formula; space group; system; functional; remark; result
BiK₃As₆Se₁₂; P3̄; neutral interstitial K (Kᵢ), vs. pure elements, 44 atoms/cell; AM05; doubtful: it includes the strain energy of another functional's geometry; defect formation energy -0.31 eV
In₂CdSiAs₄; I4̄2m; neutral Cd-on-In antisite (Cd_In), vs. pure elements, 32 atoms/cell; MACE-MPA-0 (machine-learned potential); -; defect formation energy 0.23 eV
zinc indium sulfide; -; ultrathin sheet; DFT-PBEsol; doubtful; WF 6.55 eV
CoSn2; -; (100) film, about 13 Å thick, with Ge for the outermost Sn; hybrid DFT (HSE06); -; near-Fermi-level density of states (DOS, window half-width ≈ 0.2 eV) 0.418 states/eV per atom
NbHf₅N₆; P6̄m2; neutral vacancy on the Nb sublattice (V_Nb), supercell size: 48 atoms; DFT-PBEsol; -; near-Fermi-level density of states (DOS, window half-width ≈ 0.4 eV) 0.260 states/eV per atom
Zn₃NiSc; Pm3̄m; neutral interstitial Zn (Znᵢ), supercell size: 30 atoms; SCAN; -; near-Fermi-level density of states (DOS, window half-width ≈ 0.4 eV) 0.415 states/eV per atom
chalcopyrite cadmium germanium phosphide; -; Cd-site Ti (Ti_Cd), 1 in every 8 substituted; r2SCAN+rVV10; -; substitution energy E_sub -0.31 eV
Al₄InP₂As₃; Imm2; (100) surface, 8.0 Å thick layer; DFT (r2SCAN); -; IP 5.40 eV